1. Li5Co2MnO8 in P1: r2SCAN+U shifted to the HSE06 gap refractive index at 589 nm for light polarized at 31° to b 2.28, index of refraction at 45° to the a-axis for a wavelength of 589 nm 2.57, index of refraction at 589 nm for light polarized 43° from the c-axis 2.60
2. monoclinic KCuIrBr6 in C2: r2SCAN+rVV10 shifted to the HSE06 gap refractive index n along [010] at λ = 589 nm 1.91, index of refraction at 589 nm for light polarized 33° from the c-axis 1.96, index of refraction at 36° to the a-axis for a wavelength of 589 nm 2.15
3. TlBiZn2Cl8 in R-3: r2SCAN shifted to the HSE06 gap with spin–orbit coupling refractive index perpendicular to the c axis at 589 nm 2.08, refractive index for 589 nm light polarised parallel to the c-axis 2.09
4. BaHo2ZnO5 in Pnma: r2SCAN shifted to the HSE06 gap index of refraction for a-polarized light (589 nm) 2.03, refractive index n along [010] at λ = 589 nm 2.01, refractive index for 589 nm light polarised parallel to the c-axis 2.01
5. tetragonal Li3CrO4Cl in P4/nmm: r2SCAN shifted to the HSE06 gap refractive index perpendicular to the c axis at 589 nm 2.01, refractive index for 589 nm light polarised parallel to the c-axis 2.07
6. RbAcPtO3 in C2/m: r2SCAN shifted to the HSE06 gap index of refraction at 589 nm for light polarized 4° from the c-axis 2.08, refractive index at 589 nm nearly parallel to a* 2.20, refractive index n along [010] at λ = 589 nm 2.34
7. monoclinic HgTi2Br6 in C2/m: r2SCAN+U+rVV10 shifted to the HSE06 gap index of refraction at 42° to the a-axis for a wavelength of 589 nm 2.12, refractive index n along [010] at λ = 589 nm 2.17, index of refraction at 589 nm for light polarized 44° from the c-axis 2.47
8. K2MoBr4Cl2 in C2/m: r2SCAN+U+rVV10 shifted to the HSE06 gap index of refraction at 589 nm for light polarized 38° from the c-axis 2.21, refractive index at 589 nm for light polarized at 21° to b 2.29, index of refraction at 5° to the a-axis for a wavelength of 589 nm 2.63
9. monoclinic ordered RbLiPS3 in C2/m: r2SCAN+rVV10 shifted to the HSE06 gap index of refraction at 589 nm for light polarized 36° from the c-axis 2.01, index of refraction at 46° to the a-axis for a wavelength of 589 nm 2.06, refractive index n along [010] at λ = 589 nm 2.13
10. orthorhombic RbLiThTe3 in Cmcm: r2SCAN+rVV10 shifted to the HSE06 gap index of refraction for a-polarized light (589 nm) 3.04, refractive index n along [010] at λ = 589 nm 2.65, refractive index for 589 nm light polarised parallel to the c-axis 2.90
11. rhombohedral TlYCo2Cl8 in R-3: r2SCAN+U+rVV10 shifted to the HSE06 gap refractive index perpendicular to the c axis at 589 nm 1.86, refractive index for 589 nm light polarised parallel to the c-axis 1.88
12. triclinic C18H15CrNO3 in P-1: r2SCAN+rVV10 shifted to the HSE06 gap index of refraction at 40° to the a-axis for a wavelength of 589 nm 1.81, index of refraction at 589 nm for light polarized 36° from the c-axis 1.87, refractive index at 589 nm for light polarized at 53° to b 2.01